Simulation summary

At the r2SCAN + one-dimensional multiphonon theory with HSE06 coupling level, $\mathrm{V_{O}}$-$\mathrm{V_{O}}$ in monoclinic hafnium oxide (on O bonded to 4 Hf at 2.20 Å on average and O bonded to 3 Hf at 2.08 Å on average, magnetization 0 μB per cell at charge +2 and 1 μB per cell at charge +1, not the lowest-energy form at charge +2) (remark: the pair isn't bound at some charges; from an extrapolated curve; other routes probably dominate; depends on where the coupling is taken; such values missed their lab check badly, and real capture can be far faster) shows a direct NMP electron capture cross section, 300 K, charge state +2 of 6.9e-17 cm².
According to HSE06-D3(BJ)//r2SCAN+rVV10, the reaction O-WF5* + AcOH → O-WF4(OAc)* + HF (co-reactant's ligand exchange; following O-H* + WF6 → O-WF5* + HF; the grafted W is bonded to one O of the surface) on (101) surface of α-cristobalite SiO$_2$ with 4.9 Q³ silanols per nm² (cell area 1.63 nm²) has a slab LUMO energy relative to vacuum after the reaction step (any gaseous product removed) of -4.58 eV.
At the r2SCAN on r2SCAN+rVV10 geometries level, an unsupported orthorhombic GeO$_2$(100) film (α-PbO$_2$ type, Pbcn, 2 cation layers) (hkl relative to a 4.3 Å × 5.3 Å × 4.8 Å cell, unpassivated) (remark: not checked against measurements; the film left that phase as it relaxed, and what it became depends on the search) shows a surface excess energy per unit area relative to the parent crystal, averaged over both sides of 1.614 J/m², a relative energy E$_{rel}$ (bulk P42/mnm rutile = 0) of 1388.3 meV per cation and an absolute vacuum-level difference between the two surfaces of 0.00 eV.
According to optB88-vdW//rev-vdW-DF2, the dissociation of adsorbed SiCl$_2$F into adsorbed SiCl$_2$ and F on the Si/Ti-terminated Ti$_5$Si$_3$(0001) surface (remark: the same calculation in rev-vdW-DF2 missed its lab check; the program warned about an electronic state; the barrier may be too low, as DFT didn't follow the whole path) has an activation barrier relative to the adsorbed reactant of 0.69 eV.
At the LAK on r2SCAN geometries level, an O atom (bonded to 3 In; 2.64 Å from the defect) at interstitial H (charge -1; as H on metal; nearest metals In at 1.8 Å, In at 1.9 Å, In at 3.0 Å, In at 3.5 Å and Zn at 3.6 Å) in amorphous In-Zn-O with In:Zn = 5:1 (remark: such values missed their lab check; a learned potential made the glass; usually not the lowest form at this charge) shows an oxygen-17 quadrupolar coupling C_Q of 4.58 MHz.
According to DFT-r2SCAN, an extra O atom in amorphous Ti38B25N37 (mean over cells) (remark: not checked against measurements; a cell of the glass isn't fully settled; the settled glass's own saddles weren't calculated, which makes the barrier unsure; a learned potential made the glass) has a zero-point correction to the activation energy of permeation (from triplet O2 gas) of 0.02 eV.
At the r2SCAN+rVV10//rev-vdW-DF2 level, HCO coadsorbed with acac on Ir(211) (acac preadsorbed at 1.6 nm⁻²) (1.82 nm² cell, acac: acetylacetonate) (remark: the same calculation in rev-vdW-DF2 missed its lab check on clean surfaces; the layer has a lower arrangement that the search missed; the search may have missed a lower arrangement of the layer; the clean surface's cell may differ in width) shows a weakening of adsorption relative to the clean surface (positive if weaker) of 0.05 eV.
According to DFT-HSE06, a regular Si-Si bond with added 2 H near the interface of SiO2 on relaxed Si0.5Ge0.5(001) (located in Si$_{0.5}$Ge$_{0.5}$, interface 2 at a distance of 0.7 Å) (remark: one site in one model) has a total spin moment in charge state 0 of 0.00 μB.
At the r2SCAN+rVV10 level, the reaction Ga(CH3)3(g) + H* → Ga(CH3)2* + CH4(g) (exchange with a surface group; the two bonds swap partners) at a surface Ge atom next to Ge on H-saturated Si(001)-(2×1) surface (cell area 2.36 nm²) (remark: not checked against measurements) shows a reactant adsorption energy (negative if bound) of -0.46 eV, a reaction energy from separated reactants to separated products of -1.15 eV, an energy change on going from infinitely separated reactants to surface-bound products, before any desorb of -1.35 eV and a desorption energy of the gaseous byproduct of 0.20 eV.
At the ωB97M-V with measured sublimation enthalpies and rev-vdW-DF2's formation energy of the solid level, the reaction 2 NiCp2(g) + 3 AlI3(g) + 13/2 H2(g) → Ni2Al3(s) + 4 CpH(g) + 9 HI(g) (remark: this method missed its lab check) shows a heat of reaction at 298 K (ΔH) of 3.70 eV.
According to r2SCAN-D4/SMD//B3LYP-D4, Sn silicate Sn-O scission by H$_2$O$_2$(aq) (cluster model SnF$_3$-OSi(OH)$_3$, no O-O scission) (3 extra explicit H2O, [etchant] = 1 M, incoming ligand coordinates to the metal first) (remark: this method missed its lab check; the metal has fewer neighbors than in many solids, so may react far more easily than its film; the metal may hold too few waters; ωB97M-V's barriers on metals are below measured ones; forms with a further bridge, which can be much lower, were left out) has an activation free energy at 25 °C (largest rise from the reactants or any earlier minimum) of 57.4 kJ mol⁻¹ and a log10 k (Eyring, per bond, k in s⁻¹, 25 °C, 1 M etchant) of 2.7.
According to LC-ωPBE-D3(BJ)/SMD//B3LYP-D4, the oxidation of the Si–Ge bond in the SiGe cluster model SiH$_2$(OH)-GeH$_3$ by ClO⁻ in water (microsolvated by 3 additional waters, 1 mol/L etchant, concerted oxidation) (remark: this method missed its lab check; only the oxidant's O transfer was searched, and its Cl transfer may be much faster; ωB97M-V's barriers for Ge and SiGe are far above those from measured etch rates) has an activation free energy at 25 °C (largest rise from the reactants or any earlier minimum) of 41.6 kJ mol⁻¹ and a log10 k (Eyring, per bond, k in s⁻¹, 25 °C, 1 M etchant) of 5.5.